DFT results

When the (100) facet of Al6PAs5 (space group C2) (thickness t = 17.9 Å) is calculated with DFT-r2SCAN, the surface energy is 0.9 J/m2.
When the (11-20) facet of SnGe4S2Se3 (space group R3m) (thickness t = 3.9 Å) is calculated with DFT (LDA) (remark: doubtful: it includes the strain energy of another functional's geometry), the surface energy is 0.3 J/m2.
We ran DFT-HSE06 on the (100) facet of Sn4Rh3 (space group C2/m) (thickness t = 6.3 Å) (remark: doubtful: it includes the strain energy of another functional's geometry) and found that its surface energy is 1.5 J/m2.
We ran DFT-r2SCAN on the (110) facet of AlAuScLi (space group F-43m) (thickness t = 4.5 Å) and found that its surface energy is 1.3 J/m2.
When the (100) facet of AuPd5 (space group C2/m) (thickness t = 11.3 Å) is calculated with EAM (force field), the surface energy is 1.4 J/m2.
We ran PET-OMAD-S (machine-learned potential) on the (100) facet of PtV3N (space group C2/m) (thickness t = 13.2 Å) and found that its surface energy is 2.6 J/m2.
When the (010) facet of LiCN (space group Pnma) (thickness t = 9.1 Å) is calculated with DFT-r2SCAN, the surface energy is 0.2 J/m2.
When the (101) surface of Y4Sc3 (space group I4/mmm) (13.6 Å film) is calculated with DFT-HSE06 (remark: doubtful: it includes the strain energy of another functional's geometry), the surface energy is 1.0 J/m2.